Computed values

Formula  Space group  Case  Method  Remark  Top optical phonon [cm⁻¹]
Sc2CuO4  P4/ncc  -  SevenNet-0 (machine-learned potential)  not the ground state; without LO-TO splitting  608
calcium aluminum fluoride (CaAlF6)  Fm-3m, #225  +0.75% [111] uniaxial strain  PET-MAD-S 1.6 (machine-learned potential)  without LO-TO splitting  602
NaLuO2  P63/mmc  -  r2SCAN+D3(BJ)-ATM  without LO-TO splitting  524
C2BrNO  P-1, #2  -  HSE06+D3  without LO-TO splitting  2382
hexagonal ZrO  -  shear strain of +1.8% between the [0001] and [1-100] directions  PET-OMat-S (machine-learned potential)  without LO-TO splitting  536
ordered In0.6Ga0.4Bi  R3m, #160  at the lattice parameters of In3Ga2Sb5  PET-OMAD-S (machine-learned potential)  without LO-TO splitting  191
CdAuCuGeTe4  I-4, #82  at the lattice parameters of CuAuCdSiTe4  GGA-PBEsol  without LO-TO splitting  220
magnesium zinc selenide (Mg3Zn4Se7)  R3, #146  -  PET-OMat-S (machine-learned potential)  without LO-TO splitting  287
silver indium chloride (AgInCl4)  I-4, #82  under an applied pressure of 6 GPa  PET-MAD-S 1.6+D3(BJ) (machine-learned potential)  without LO-TO splitting  346
Ga4AlSb5  I-4  -  PET-OMAD-S (machine-learned potential)  without LO-TO splitting  301
lithium niobate-type ZnGeO3  -  -  GGA-PBEsol  without LO-TO splitting  714
LaPt4Al3 intermetallic  R-3m, #166  ε_biax = +2.25% in the (11-20) plane, all other strains zero  PET-OMat-S (machine-learned potential)  without LO-TO splitting  318